We ran HSE06-D3(BJ)//r2SCAN+rVV10 on the reaction Hf* + 4 F* + 4 Hhfac(g) → Hf vacancy + Hf(hfac)4(g) + 4 HF(g) at a top Hf atom (originally bonded to 6 F; already out on the surface, 6.3 Å from its lattice site) on F-terminated m-HfO₂(-111) (18.3 F nm⁻²) (in a rebuilt form of the surface, 1.31 nm² cell) (remark: r2SCAN+rVV10 missed its lab check on which materials etch; the surface has many rebuilt forms, and lower ones may exist; the surface is metastable, as it has a lower form) and found that its overall reaction energy per atom removed is 1.94 eV.